First-principles data

At the PBEsol level, a free-standing [100] NW (diameter 0.96 nm) of CoAl (cobalt monoaluminide) [Pm-3m, no. 221] (18 atoms per repeat, as Al9Co9) shows a fractional coordination loss 1 − ⟨Z⟩/Z_bulk of the ideal cut (neighbors within 2.93 Å) of 25 % and an undercoordinated atom fraction (as cut, before relaxation) of 78 %.

At the PBEsol level, a free-standing 1.25 nm diameter [111] nanowire of Pt [Fm-3m] (55 atoms per repeat) shows a fractional coordination loss 1 − ⟨Z⟩/Z_bulk of the ideal cut (neighbors within 3.32 Å) of 22 % and an undercoordinated atom fraction (as cut, before relaxation) of 65 %.

At the r2SCAN level, a free-standing 0.8 nm diameter [100] nanowire of Mo2N [I41/amd] (18 atoms per repeat, as Mo12N6) shows a fractional coordination loss 1 − ⟨Z⟩/Z_bulk of the ideal cut (neighbors within 2.51 Å) of 17 % and an undercoordinated atom fraction (as cut, before relaxation) of 67 %.

At the r2SCAN level, a free-standing [100] NW (diameter 0.43 nm) of NiSi2 (nickel disilicide) [Fm-3m, no. 225] (6 atoms per repeat, as Ni2Si4) shows a fractional coordination loss 1 − ⟨Z⟩/Z_bulk of the ideal cut (neighbors within 2.8 Å) of 50 % and an undercoordinated atom fraction (as cut, before relaxation) of 100 %.

At the r2SCAN level, a free-standing [111] NW (diameter 1.65 nm) of W (wolfram) [Im-3m, no. 229] (37 atoms per repeat) shows a fractional coordination loss 1 − ⟨Z⟩/Z_bulk of the ideal cut (neighbors within 3.3 Å) of 16 % and an undercoordinated atom fraction (as cut, before relaxation) of 49 %.

According to r2SCAN, a free-standing [111] NW (diameter 0.57 nm) of RhAl (rhodium aluminide) [Pm-3m, no. 221] (10 atoms per repeat, as Al5Rh5) has a fractional coordination loss 1 − ⟨Z⟩/Z_bulk of the ideal cut (neighbors within 3.09 Å) of 46 % and an undercoordinated atom fraction (as cut, before relaxation) of 100 %.

According to r2SCAN, a free-standing [110] NW (diameter 1.99 nm) of Cu (copper) [Fm-3m, no. 225] (69 atoms per repeat) has a fractional coordination loss 1 − ⟨Z⟩/Z_bulk of the ideal cut (neighbors within 3.03 Å) of 11 % and an undercoordinated atom fraction (as cut, before relaxation) of 38 %.

According to r2SCAN, a free-standing [001] NW (diameter 1.28 nm) of MoSi2 (moly disilicide) [I4/mmm, no. 139] (75 atoms per repeat, as Mo25Si50) has a fractional coordination loss 1 − ⟨Z⟩/Z_bulk of the ideal cut (neighbors within 3.13 Å) of 16 % and an undercoordinated atom fraction (as cut, before relaxation) of 64 %.

According to r2SCAN, a free-standing [110] NW (diameter 0.59 nm) of RhSi (rhodium monosilicide) [P213, no. 198] (14 atoms per repeat, as Rh7Si7) has a fractional coordination loss 1 − ⟨Z⟩/Z_bulk of the ideal cut (neighbors within 2.98 Å) of 43 % and an undercoordinated atom fraction (as cut, before relaxation) of 100 %.

At the r2SCAN level, a free-standing 1.33 nm diameter [111] nanowire of IrAl [Pm-3m] (54 atoms per repeat, as Al27Ir27) shows a fractional coordination loss 1 − ⟨Z⟩/Z_bulk of the ideal cut (neighbors within 3.11 Å) of 19 % and an undercoordinated atom fraction (as cut, before relaxation) of 56 %.

According to r2SCAN, a free-standing [2-1-10] NW (diameter 1.21 nm) of Ru (ruthenium metal) [P63/mmc, no. 194] (23 atoms per repeat) has a fractional coordination loss 1 − ⟨Z⟩/Z_bulk of the ideal cut (neighbors within 3.17 Å) of 20 % and an undercoordinated atom fraction (as cut, before relaxation) of 61 %.

At the r2SCAN level, a free-standing [110] NW (diameter 1.69 nm) of Ir (iridium) [Fm-3m, no. 225] (43 atoms per repeat) shows a fractional coordination loss 1 − ⟨Z⟩/Z_bulk of the ideal cut (neighbors within 3.27 Å) of 14 % and an undercoordinated atom fraction (as cut, before relaxation) of 47 %.

According to r2SCAN, a free-standing [2-1-10] NW (diameter 1.09 nm) of WC (tungsten monocarbide) [P-6m2, no. 187] (26 atoms per repeat, as W13C13) has a fractional coordination loss 1 − ⟨Z⟩/Z_bulk of the ideal cut (neighbors within 2.64 Å) of 19 % and an undercoordinated atom fraction (as cut, before relaxation) of 54 %.

At the PBEsol level, a free-standing [0001] NW (diameter 1.05 nm) of Co (cobalt metal) [P63/mmc, no. 194] (33 atoms per repeat) shows a fractional coordination loss 1 − ⟨Z⟩/Z_bulk of the ideal cut (neighbors within 2.92 Å) of 22 % and an undercoordinated atom fraction (as cut, before relaxation) of 70 %.

At the r2SCAN level, a free-standing 0.57 nm diameter [100] nanowire of RuSi [Pm-3m] (6 atoms per repeat, as Ru3Si3) shows a fractional coordination loss 1 − ⟨Z⟩/Z_bulk of the ideal cut (neighbors within 3.03 Å) of 43 % and an undercoordinated atom fraction (as cut, before relaxation) of 100 %.

According to r2SCAN, a free-standing [110] NW (diameter 2.66 nm) of Al (aluminium) [Fm-3m, no. 225] (99 atoms per repeat) has a fractional coordination loss 1 − ⟨Z⟩/Z_bulk of the ideal cut (neighbors within 3.38 Å) of 10 % and an undercoordinated atom fraction (as cut, before relaxation) of 32 %.

According to r2SCAN, a free-standing 0.49 nm diameter [100] nanowire of NbP [I41md] (4 atoms per repeat, as Nb2P2) has a fractional coordination loss 1 − ⟨Z⟩/Z_bulk of the ideal cut (neighbors within 3.06 Å) of 50 % and an undercoordinated atom fraction (as cut, before relaxation) of 100 %.

According to r2SCAN, a free-standing [100] NW (diameter 0.8 nm) of Al3Sc (scandium trialuminide) [Pm-3m, no. 221] (12 atoms per repeat, as Al9Sc3) has a fractional coordination loss 1 − ⟨Z⟩/Z_bulk of the ideal cut (neighbors within 3.47 Å) of 36 % and an undercoordinated atom fraction (as cut, before relaxation) of 100 %.

At the r2SCAN level, a free-standing [100] NW (diameter 1.64 nm) of CoSi2 (cobalt disilicide) [Fm-3m, no. 225] (90 atoms per repeat, as Co30Si60) shows a fractional coordination loss 1 − ⟨Z⟩/Z_bulk of the ideal cut (neighbors within 2.76 Å) of 14 % and an undercoordinated atom fraction (as cut, before relaxation) of 44 %.

At the r2SCAN level, a free-standing 1.52 nm diameter [110] nanowire of RuAl [Pm-3m] (58 atoms per repeat, as Al29Ru29) shows a fractional coordination loss 1 − ⟨Z⟩/Z_bulk of the ideal cut (neighbors within 3.1 Å) of 18 % and an undercoordinated atom fraction (as cut, before relaxation) of 55 %.

According to r2SCAN, a free-standing [111] NW (diameter 0.49 nm) of Nb (niobium metal) [Im-3m, no. 229] (3 atoms per repeat) has a fractional coordination loss 1 − ⟨Z⟩/Z_bulk of the ideal cut (neighbors within 3.45 Å) of 57 % and an undercoordinated atom fraction (as cut, before relaxation) of 100 %.

According to r2SCAN, a free-standing [111] NW (diameter 1.47 nm) of Au (gold) [Fm-3m, no. 225] (69 atoms per repeat) has a fractional coordination loss 1 − ⟨Z⟩/Z_bulk of the ideal cut (neighbors within 3.5 Å) of 20 % and an undercoordinated atom fraction (as cut, before relaxation) of 61 %.

According to r2SCAN, a free-standing 0.92 nm diameter [2-1-10] nanowire of TaN [P-6m2] (18 atoms per repeat, as Ta9N9) has a fractional coordination loss 1 − ⟨Z⟩/Z_bulk of the ideal cut (neighbors within 2.67 Å) of 24 % and an undercoordinated atom fraction (as cut, before relaxation) of 61 %.